Simulation summary

cubic intermetallic Ti2NbPt (space group Fm-3m) by r2SCAN => C44 53.98 GPa, VRH Poisson's ratio 0.339, longitudinal sound velocity v_l (polycrystalline) 5.176 km s⁻¹, transverse sound velocity v_t of the polycrystalline aggregate 2.552 km s⁻¹, Θ_D (elastic) 339.5 K
hcp Pt (space group P63/mmc) by GFN1-xTB (tight binding) (remark: doubtful: it relaxed to a cell whose proportions differ from the given one's by over 8%) => C44 4.98 GPa
hexagonal TaMoN2 (tantalum molybdenum nitride) (space group P-6m2) by PET-OMat-S (machine-learned potential) => C44 186.1 GPa
tetragonal intermetallic Co3Pt2Mn2 (space group I4/mmm) by PET-OMat-S (machine-learned potential) => C44 142.2 GPa, VRH Poisson's ratio 0.251, longitudinal sound velocity v_l (polycrystalline) 5.089 km s⁻¹, transverse sound velocity v_t of the polycrystalline aggregate 2.935 km s⁻¹, Θ_D (elastic) 421.2 K
tetragonal LaGe2TaO8 (space group I-4m2) by SevenNet-l3i5 (machine-learned potential) => C44 47.63 GPa, VRH Poisson's ratio 0.339, longitudinal sound velocity v_l (polycrystalline) 6.158 km s⁻¹, transverse sound velocity v_t of the polycrystalline aggregate 3.038 km s⁻¹, Θ_D (elastic) 432.1 K
hexagonal Pd2PtNiGe2 (palladium platinum nickel germanide) (space group P-6m2) by PET-OMat-S (machine-learned potential) => C44 34.68 GPa
rhombohedral Cs2Zn3ZrF12 (cesium zinc zirconium fluoride) (space group R-3m) by PET-OMat-S (machine-learned potential) => C44 16.92 GPa, VRH Poisson's ratio 0.290, longitudinal sound velocity v_l (polycrystalline) 3.971 km s⁻¹, transverse sound velocity v_t of the polycrystalline aggregate 2.160 km s⁻¹, Θ_D (elastic) 274.1 K
CdHg2STe2 (space group P3m1) by PBEsol => C44 12.12 GPa, VRH Poisson's ratio 0.363, longitudinal sound velocity v_l (polycrystalline) 2.995 km s⁻¹, transverse sound velocity v_t of the polycrystalline aggregate 1.390 km s⁻¹, Θ_D (elastic) 147.9 K
fcc scandium by PBEsol => C44 35.33 GPa
rhombohedral potassium arsenite (KAsO2) (space group R-3m) by MACE-MPA-0 (machine-learned potential) => C44 37.48 GPa, VRH Poisson's ratio 0.260, longitudinal sound velocity v_l (polycrystalline) 5.829 km s⁻¹, transverse sound velocity v_t of the polycrystalline aggregate 3.321 km s⁻¹, Θ_D (elastic) 448.6 K
trigonal ordered In0.625Ga0.375Se0.75S0.25 (space group P3m1) by PET-MAD-S 1.6+D3(BJ) (machine-learned potential) => C44 9.44 GPa, VRH Poisson's ratio 0.268
trigonal ordered Cs0.5Rb0.5I (space group P-3m1) by MACE-MPA-0 (machine-learned potential) => C44 5.68 GPa
tetragonal ordered InP0.5As0.5 (space group P-4m2) by PBEsol => C44 37.79 GPa, VRH Poisson's ratio 0.296, estimated Vickers hardness (empirical correlation) 4.293 GPa, longitudinal sound velocity v_l (polycrystalline) 4.342 km s⁻¹, transverse sound velocity v_t of the polycrystalline aggregate 2.336 km s⁻¹, Θ_D (elastic) 259.7 K
hexagonal NbCr4MoC6 (niobium chromium molybdenum carbide) (space group P-6m2) by PET-OMat-S (machine-learned potential) => C44 245.6 GPa
tetragonal ordered Ge0.5Si0.5O2 (space group P-42_1m) by MACE-MPA-0 (machine-learned potential) => C44 181.8 GPa
fcc palladium by LDA => C44 87.47 GPa, VRH Poisson's ratio 0.386, longitudinal sound velocity v_l (polycrystalline) 5.000 km s⁻¹, transverse sound velocity v_t of the polycrystalline aggregate 2.153 km s⁻¹, Θ_D (elastic) 299.5 K; vs observed: C44 = 72 GPa (fcc, 300 K), Poisson's ratio = 0.38 (polycrystalline average), longitudinal speed of sound = 4.68 km/s, transverse speed of sound = 1900 m/s (fcc), Debye temperature = 275 K
tetragonal intermetallic Co3Pt2Ni3 (space group P-4m2) by EAM (force field) => C44 93.60 GPa, VRH Poisson's ratio 0.363, longitudinal sound velocity v_l (polycrystalline) 4.606 km s⁻¹, transverse sound velocity v_t of the polycrystalline aggregate 2.139 km s⁻¹, Θ_D (elastic) 316.4 K
tetragonal ordered MgS0.4Se0.4Te0.2 (space group I4mm) by PET-MAD-S 1.6 (machine-learned potential) => C44 39.67 GPa, VRH Poisson's ratio 0.225, longitudinal sound velocity v_l (polycrystalline) 5.317 km s⁻¹, transverse sound velocity v_t of the polycrystalline aggregate 3.168 km s⁻¹, Θ_D (elastic) 379.5 K
tetragonal Nb8Ni2AlSi (niobium nickel aluminum silicide) (space group P422) by PET-OMat-S (machine-learned potential) => C44 86.10 GPa, VRH Poisson's ratio 0.308, longitudinal sound velocity v_l (polycrystalline) 6.028 km s⁻¹, transverse sound velocity v_t of the polycrystalline aggregate 3.174 km s⁻¹, Θ_D (elastic) 415.1 K
WSn2 (space group P6222) by PET-OMAD-S (machine-learned potential) => C44 57.28 GPa, VRH Poisson's ratio 0.297, longitudinal sound velocity v_l (polycrystalline) 4.417 km s⁻¹, transverse sound velocity v_t of the polycrystalline aggregate 2.375 km s⁻¹, Θ_D (elastic) 295.2 K
trigonal GeSi2C3 (space group P3m1), lattice parameters set to PbSi2C3 values by MACE-MPA-0 (machine-learned potential) => C44 94.65 GPa
trigonal Mn2HgS3 (manganese mercury sulfide) (space group P3m1) by MACE-MPA-0 (machine-learned potential) => C44 9.22 GPa
CaCdFe4O8 (space group R3m) by PET-OMat-S (machine-learned potential) => C44 40.11 GPa, VRH Poisson's ratio 0.341, longitudinal sound velocity v_l (polycrystalline) 6.436 km s⁻¹, transverse sound velocity v_t of the polycrystalline aggregate 3.158 km s⁻¹, Θ_D (elastic) 456.4 K
trigonal In2SbAlAs4 (space group P3m1) by PET-OMat-S (machine-learned potential) => C44 18.08 GPa